formula  symmetry  theory  onset of strong absorption (10 per μm) [eV]  reflectance at 589 nm [%]  refractive index at 589 nm  extinction coefficient at 589 nm  refractive index at 193 nm  extinction coefficient at 193 nm
Au2AlGaSe4  I-4  rSCAN  1.855  34.07  3.527  0.951  2.236  1.773